DFT results

- α-cristobalite SiO2(101) with single silanols (one OH per surface Si) at 4.9 per nm², reaction O-Zr(C5H5)(NMe2)2* → O-Zr(C5H5)(NMeCH2)* + HNMe2 (hydrogen transfer between ligands; following O-H* + ZrCp(NMe2)3 → O-Zr(C5H5)(NMe2)2* + HNMe2; the grafted Zr is bonded to one O of the surface), slab model with a 1.63 nm² lateral cell: ωB97M-V//r²SCAN+rVV10 (remark: not checked against measurements) activation energy E_a 1.63 eV, reverse reaction barrier relative to the adsorbed product state 1.01 eV
- Si(111) whose top-layer Si atoms each carry one H, etch step I(g) → I (on the site's own Ge), with the surface's Ge-I parted (the first reaction of I• near the Ge-Si back bond of (*Si)GeI3), periodic surface cell, 1.15 nm² in area: HSE06-D3(BJ)//r²SCAN+rVV10 with a CCSD(T) cluster correction (remark: this method missed its lab check on barriers; a barrierless path may exist; another bond may react more easily; its electronic state is in doubt; semilocal DFT tends to lower or remove radicals' barriers) activation barrier relative to the adsorbed state 1.27 eV, activation barrier in the reverse direction 1.31 eV